First-principles data

SrLu2O2F4 (P-3m1) by r²SCAN+rVV10 => net moment 0.0 μB per atom
triclinic KMg(CO3)(HCO3)·H2O (P1) by PBE0 => net moment 0.0 μB per atom
hexagonal GeO2 (P-6m2) by HSE => net moment 0.0 μB per atom
tetragonal Ba2VSi2O7Br (P4bm) by HSE => net moment 0.0 μB per atom
orthorhombic scandium nickel boride (Sc2NiB2) (Immm) by r²SCAN => net moment 0.0 μB per atom
NaAl3P2S2 (P-4m2) by r²SCANh => net moment 0.0 μB per atom
orthorhombic FrAlHBr3 (Pnma) by HSE06+D3 => net moment 0.0 μB per atom
orthorhombic LaBiO2Te (Cmcm) by r²SCAN+D4 => net moment 0.0 μB per atom
monoclinic titanium vanadium oxide (TiV2O5) (C2/c) by GGA-PBE => net moment 0.5 μB per atom
full-Heusler TiMnRh2 by r²SCAN => net moment 1.2 μB per atom
cubic intermetallic Fe5Co8Al3 (Pm-3m) by r²SCAN => net moment 1.6 μB per atom
NaGd2O2F3 (R3m) by GGA-PBE => net moment 0.0 μB per atom
CaVP2Se6 (P2/c) by r²SCAN+rVV10 => net moment 0.0 μB per atom
MgTi4MnBi2 (I4/mcm) by r²SCAN => net moment 0.0 μB per atom
orthorhombic potassium iron palladium fluoride (KFePdF6) (Pmma) by HSE => net moment 0.0 μB per atom
PrMg6Pt3 (Amm2) by r²SCAN (remark: 4f moments left out) => net moment 0.0 μB per atom